## bilayer of LuPS4
r2SCAN+rVV10 results
remark: this method failed a lab check: work of separation
work of separation: 0.227 J/m²

## Fm-3m Pt (100) on a Fm-3m LiH (100) substrate, lattice match 2
r2SCAN+rVV10 results
remark: this method failed a lab check: work of separation
work of separation: 2.11 J/m²

## P-43m Cu3NbSe4 (110) on a P-43m Cu3TaSe4 (110) substrate, lattice match 2
r2SCAN+rVV10 results
work of separation: 1.54 J/m²
shortest distance across: 2.43 Å

## Fm-3m ThGe (100) on a Fm-3m HfN (100) substrate
r2SCAN+rVV10 results
work of separation: 1.70 J/m²
shortest distance across: 2.73 Å
contact potential: 1.72 eV

## I4/mmm Sr3Ti2O7 (001) on an I4/mmm Cs2HgO2 (001) substrate
r2SCAN+rVV10 results
work of separation: 0.314 J/m²
shortest distance across: 2.63 Å
interface dipole: 0.924 eV

## Pm-3m RbCaF3 (110) on an Imma Zn2SnO4 (100) [spinel (110)] substrate, lattice match 2
r2SCAN+rVV10 results
work of separation: 1.64 J/m²
shortest distance across: 1.99 Å
interface dipole: -1.04 eV

## Fm-3m Au (111) on a P63/mmc TiSe (10-10) substrate
r2SCAN+rVV10 results
work of separation: 1.20 J/m²
shortest distance across: 2.59 Å
contact potential: 1.43 eV

## Pnnm InS (101) on a P63mc GaN (10-10) substrate
r2SCAN+rVV10 results
work of separation: 1.43 J/m²
shortest distance across: 2.22 Å
interface dipole: 0.114 eV

## Fm-3m NaI (100) on a R-3 Y6WO12 (11-20) substrate
r2SCAN+rVV10 results
work of separation: 0.693 J/m²
shortest distance across: 2.30 Å
interface dipole: 1.48 eV

## Imma SiB3 (110) on a Pmn21 Cu3PSe4 (010) substrate
r2SCAN+rVV10 results
work of separation: 1.33 J/m²
shortest distance across: 2.00 Å
interface dipole: -0.489 eV

## I4/mmm Ca4Sb2O (001) on a Pm-3m CsPbF3 (100) substrate
r2SCAN+rVV10 results
work of separation: 0.814 J/m²
shortest distance across: 2.27 Å
interface dipole: 3.11 eV

## Pm-3m FeCo (110) on a Pnma YScO3 (001) substrate
r2SCAN+rVV10 results
remark: this method failed a lab check: work of separation
work of separation: 1.93 J/m²

## Fd-3m Si (100) on a Fm-3m CaO (100) substrate
r2SCAN+rVV10 results
work of separation: 0.843 J/m²
shortest distance across: 1.69 Å
interface dipole: 2.66 eV

## Pm-3m TmTl (110) on a Fm-3m SrO (100) substrate, lattice match 2
r2SCAN+rVV10 results
remark: this method failed a lab check: work of separation
work of separation: 1.17 J/m²

## P-31m Ta2N(10-10) on P42/mnm SnO2(100), fit 2
r2SCAN+rVV10 results
remark: this method failed a lab check: work of separation
work of separation: 3.72 J/m²

## Pbam Y4C5 (010) on a Fm-3m BaO (100) substrate, lattice match 2
r2SCAN+rVV10 results
remark: this method failed a lab check: work of separation
work of separation: 1.03 J/m²

## Fm-3m NaBr (110) on a Pnnm InS (010) substrate, lattice match 2
r2SCAN+rVV10 results
work of separation: 0.281 J/m²
shortest distance across: 2.64 Å
interface dipole: -1.72 eV

## P2/c YTaO4 (001) on a Cmcm Ta3N5 (110) substrate
r2SCAN+rVV10 results
work of separation: 1.49 J/m²
shortest distance across: 2.12 Å
interface dipole: -0.548 eV

## La (001) on top of CaF2 (110)
r2SCAN+rVV10 results
remark: this method failed a lab check: a work of adhesion's change between two substrates
work of separation: 0.710 J/m²
work of adhesion (at most twice the metal's surface energy): 0.713 J/m²
contact angle: 98.7 degrees

## Pm-3m ZrRu(100) on Pmc21 AlGaN2(010) [wurtzite (10-10)]
r2SCAN+rVV10 results
remark: this method failed a lab check: work of separation
work of separation: 3.01 J/m²

## Fm-3m BaF2 (111) on a P21/c Ba2Bi2O5 (10-1) substrate
r2SCAN+rVV10 results
work of separation: 0.447 J/m²
shortest distance across: 2.58 Å
interface dipole: 0.671 eV

## Pnma SrHfO3 (010) on a F-43m SiGe (110) substrate, lattice match 2
r2SCAN+rVV10 results
work of separation: 1.35 J/m²
shortest distance across: 1.71 Å
interface dipole: -1.68 eV

## P-3m1 CaO2H2 (0001) on a R-3m Cs2O (0001) substrate, lattice match 2
r2SCAN+rVV10 results
work of separation: 0.177 J/m²
shortest distance across: 2.63 Å
interface dipole: -0.165 eV

## Fm-3m BaS(100) on Fm-3m SrSe(100), fit 2
r2SCAN+rVV10 results
work of separation: 0.335 J/m²
shortest distance across: 3.35 Å
interface dipole: -0.332 eV

## P41212 SiO2(001) on P2/c ScTaO4(010)
r2SCAN+rVV10 results
work of separation: 2.73 J/m²
shortest distance across: 1.67 Å
interface dipole: 2.18 eV

## P63/mmc MoTe2 (0001) on a Fm-3m ZrO2 (111) substrate
r2SCAN+rVV10 results
work of separation: 0.497 J/m²
shortest distance across: 3.43 Å
interface dipole: -0.495 eV

## R-3m Bi2Te3 (0001) on a P6322 BaAl2O4 (0001) substrate
r2SCAN+rVV10 results
work of separation: 0.353 J/m²
shortest distance across: 3.04 Å
interface dipole: -0.322 eV

## P-3m1 SnS2 (0001) on a F-43m BeSe (110) substrate, lattice match 2
r2SCAN+rVV10 results
work of separation: 0.195 J/m²
shortest distance across: 3.47 Å
interface dipole: 0.0322 eV

## Pnma P2O5 (100) on a Fm-3m HfO2 (110) substrate
r2SCAN+rVV10 results
work of separation: 0.468 J/m²
shortest distance across: 2.28 Å
interface dipole: -0.955 eV

## Fm-3m Pt (111) on a P63/mmc Er (0001) substrate
r2SCAN+rVV10 results
work of separation: 5.48 J/m²
shortest distance across: 2.62 Å
contact potential: 2.35 eV

## Cmce Ga (001) on a P63/mmc BN (0001) substrate
r2SCAN+rVV10 results
remark: this method failed a lab check: work of separation
work of separation: 0.364 J/m²

## Fm-3m TiN (100) on a F-43m BN (100) substrate, lattice match 2
r2SCAN+rVV10 results
remark: this method failed a lab check: work of separation
work of separation: 2.73 J/m²